Computed values

formula; symmetry; case; theory; remark; average outward displacement of the defect's nearest neighbors [angstrom]; largest displacement of a host atom [angstrom]
KNa2YCl6; R3; neutral Y-on-Na antisite (site 2 of 2), 30-atom cell; r2SCAN; -; -0.090; 0.194
ordered Cd0.375Zn0.625Te; R3m, No. 160; Va_{Te}[0] (site 1 of 8), calculated in a cell of 48 atoms; HSE06; -; -0.014; 1.065
ordered In0.25Ga0.75As; P3m1, No. 156; Va_{Ga}[0] (site 2 of 3), calculated in a cell of 32 atoms; r2SCAN; -; -0.124; 0.222
RhMnAs; P6_3mc, No. 186; Mn_{Rh}[0], calculated in a cell of 36 atoms; r2SCAN; -; 0.025; 0.085
Pt3Sn2S3Se7; P3m1, No. 156; Va_{Se}[0] (site 3 of 7), calculated in a cell of 45 atoms; r²SCAN+rVV10; -; -0.011; 0.688
TiCo4Cu; F-43m; neutral Ti-on-Cu antisite, 24-atom cell; r2SCAN; doubtful; 0.030; 0.117
HfAt4; P-1; neutral At vacancy (1-fold site), 30-atom cell; r²SCAN+D3(BJ); -; 0.746; 0.796
Ag3Pt13; P-6m2, No. 187; Va_{Pt}[0] (next to 2 Ag and 10 Pt), calculated in a cell of 48 atoms; r2SCAN; -; -0.056; 0.119
TaPt2S2Se4; Cm; neutral S-on-Se antisite (site 3 of 4), 27-atom cell; r²SCAN+D3(BJ); -; 0.001; 0.296
MgH6Cu3O6Cl2; P-3m1, No. 164; Va_{Cu}[0], calculated in a cell of 36 atoms; r2SCAN; -; 0.186; 0.939
Mo3WS6Se2; Imm2, No. 44; Va_{S}[0] (site 2 of 3), calculated in a cell of 24 atoms; r²SCAN+rVV10; -; -0.033; 0.051
Ga2Al2P3As; Pm; neutral P vacancy (site 3 of 3), 32-atom cell; r2SCAN; -; -0.185; 0.331
Pd2SrS4; P2_1/m, No. 11; Va_{Sr}[0], calculated in a cell of 28 atoms; r2SCAN; -; 0.038; 0.215
Ga4PtIr3; P4/mmm, No. 123; Ga_{Pt}[0], calculated in a cell of 32 atoms; r2SCAN; -; 0.054; 0.200
W3MoSe4Te4; P-6m2; neutral Mo-on-W antisite (next to 3 Se and 3 Te), 48-atom cell; r²SCAN+rVV10; -; 0.000; 0.009
CaAsP2; P-1, No. 2; Va_{Ca}[0], calculated in a cell of 32 atoms; r2SCAN; -; -0.011; 0.250
zinc-blende AlAs; F-43m; neutral Al-on-As antisite, 54-atom cell; r2SCAN; -; 0.096; 0.096
Al3RhCa2; R-3m, No. 166; Va_{Rh}[0], calculated in a cell of 24 atoms; r2SCAN; -; 0.124; 0.141
Ge2Si3C2; Cm, No. 8; Va_{C}[0] (site 2 of 4), calculated in a cell of 42 atoms; r2SCAN; -; -0.272; 1.362
LiH3Se2O6; Pc, No. 7; Va_{O}[0] (site 3 of 6), calculated in a cell of 48 atoms; HSE06; -; 0.043; 0.581
Ca3Mg2Al; Cmmm; neutral Ca vacancy (next to 3 Al, 6 Ca and 5 Mg), 36-atom cell; r2SCAN; -; -0.376; 1.583
Ni4Pt5Fe4; P-1, No. 2; Ni_{Pt}[0] (next to 4 Fe and 8 Pt), calculated in a cell of 26 atoms; r2SCAN; -; -0.037; 0.049
Zn3Cd3S4Te2; P3m1, No. 156; Te_{S}[0] (site 2 of 4), calculated in a cell of 36 atoms; HSE06; -; 0.220; 0.236
VMo3S6Se2; Cm, No. 8; Va_{Se}[0] (site 2 of 2), calculated in a cell of 24 atoms; r²SCAN+D3(BJ); -; -0.043; 0.051